Simulation summary

| Formula | Space group | measured | Method | Result |
|---|---|---|---|---|
| SrCu6Al6 | Immm, No. 71 | - | r²SCAN | avg. Bader vol. (Sr) 16.6 Å³; avg. Bader vol. (Cu) 16.7 Å³; avg. Bader vol. (Al) 12.7 Å³ |
| potassium triniobate | Pmmn, No. 59 | - | r²SCAN | m_e* (DOS) 2.6 m_e; effective DOS N_c (T = 300 K) 1e+20 per cm³; energy separation between the two lowest conduction bands 0.01 eV; hole eff. mass 6.8 m_e; m*_DOS,h 9.0 m_e; effective density of states in the valence band at 300 K 6.8e+20 per cm³ |
| C3H16N6O2S3 | C2/c, No. 15 | - | r2SCAN+rVV10 | pressure derivative of the band gap 0.1 meV/GPa; calculated slope of E_g versus the natural logarithm of volume 0.00 eV; calculated logarithmic volume derivative of the minimum direct bandgap 0.21 eV; incompressibility K 17.2 GPa |
| Sr2Bi2S5 | P-3m1, No. 164 | - | r2SCAN+rVV10 | per-atom electron population of the occupied Bi(6s) states 2.0; bismuth 6s band centre (filled states only, valence band top at zero) -10.02 eV; per-atom electron population of the occupied Bi(6p) states 2.2; per-atom electron population of the occupied S(3p) states 5.0; sulfur 3p band centre (filled states only, valence band top at zero) -2.12 eV |
| C2H9Ag2N2S3Sb | Pc, No. 7 | - | r2SCAN+rVV10 | mean Bader effective charge Q_B of Ag 0.34 e; mean Bader effective charge Q_B of Sb 1.17 e; mean Bader effective charge Q_B of C 0.34 e; mean Bader effective charge Q_B of N -1.16 e; mean Bader effective charge Q_B of H 0.26 e; mean Bader effective charge Q_B of S -0.86 e |
| C17H9F4N | P-1 | - | r2SCAN+rVV10 | electron effective mass 16.00 m_e |
| Nb3VSe6 | P6322, No. 182 | - | r²SCAN | logarithmic derivative of the magnetic moment with respect to volume 1.22; incompressibility K 79.8 GPa |
| V6MoRh | Cmmm, No. 65 | - | r²SCAN | lightness in the CIE L*a*b* color space 82; redness (a*) 1; yellowness (b*) 2; CIELAB chroma 3 |
| hexagonal FeInO3 | - | - | r2SCAN+U | shortest Fe–O bond length 1.93 Å; shortest In–O bond length 2.19 Å |
| SrMg11Ag | C2/m, No. 12 | - | r²SCAN | shortest Mg–Ag bond length 2.89 Å; nearest-neighbour Mg–Mg distance 2.89 Å; shortest Sr–Mg bond length 3.65 Å |
| GST124 | Pbam, No. 55 | GeSb2Te4 (stable, layered, R-3m): density 6.467 g/cm³ (calculated from lattice parameters) | r2SCAN+rVV10 | shear modulus of elasticity 7.8 GPa; Young modulus 20.8 GPa; Poisson's ratio ν 0.33; density ρ 5.88 g/cc; incompressibility K 18.6 GPa; elastic anisotropy index Aᵁ 8.8 |
| NiRu2Ga3 | Cmmm | - | r²SCAN | absorptive part of the interband relative permittivity at 3 eV 12; absorptive part of the interband relative permittivity at 5 eV 5.9 |